Simulation summary

Formula  Space group  Functional  Remark  ⟨vF⟩ [10⁵ m/s]
NiAs-type chromium monoarsenide  P63/mmc, no. 194  LDA  doubtful  3.308